With r2SCAN meta-GGA, we obtain for LaPdSb (space group F4̄3m) (remark: without LO-TO splitting) a highest zone-center phonon frequency of 143 cm⁻¹.

With PET-OMAD-S+D3(BJ) (machine-learned potential), we obtain for BaCdH₆Ru (space group Cm) (remark: without LO-TO splitting) a highest zone-center phonon frequency of 1937 cm⁻¹.

With rVV10, we obtain for FeGeO₃ (space group Pmma) (remark: without LO-TO splitting) a highest zone-center phonon frequency of 689 cm⁻¹.

Calculations on GeHfSe₄ (space group I4₁/a) with DFT (PBEsol) (remark: without LO-TO splitting) yield a highest zone-center phonon frequency of 248 cm⁻¹.

With r2SCAN meta-GGA, we obtain for CdMgSc₈Zr₂ (space group I4/mmm) (ε_biax = +1.6% in the (110) plane, all other strains zero) (remark: without LO-TO splitting) a highest zone-center phonon frequency of 254 cm⁻¹.

Calculations on CuGdGe₂Mn (space group I4̄m2) (ε_biax = -3.6% in the (100) plane, all other strains zero) with SevenNet-l3i5 (machine-learned potential) (remark: without LO-TO splitting) yield a highest zone-center phonon frequency of 249 cm⁻¹.

Calculations on CuPtScZn (space group I4̄m2) (lattice parameters set to ScPtPdZn values) with r2SCAN meta-GGA (remark: without LO-TO splitting) yield a highest zone-center phonon frequency of 257 cm⁻¹.

With r2SCAN meta-GGA, we obtain for LaWN3 (space group Pmc21) (remark: without LO-TO splitting) a highest zone-center phonon frequency of 963 cm⁻¹.

With r2SCAN meta-GGA, we obtain for CuSe₃SrY (space group Cmcm) (remark: without LO-TO splitting) a highest zone-center phonon frequency of 209 cm⁻¹.

With DFT (PBEsol), we obtain for Hf₃OZr (space group Pm3̄m) (remark: without LO-TO splitting) a highest zone-center phonon frequency of 457 cm⁻¹.

In the lab, unstrained Ga2O3 (β, C2/m) shows a highest zone-centre phonon of 763 cm⁻¹ (298 K, Ag(10), highest Raman-active mode). Calculations on β-Ga2O3 (space group C2/m) (+2% uniaxial strain along [010]) with DFT (PBEsol) (remark: without LO-TO splitting) yield a highest zone-center phonon frequency of 729 cm⁻¹.

Calculations on Pd₅Rh (space group P4/mmm) (-1% isotropic strain within the (100) plane) with DFT (PBEsol) (remark: without LO-TO splitting) yield a highest zone-center phonon frequency of 239 cm⁻¹.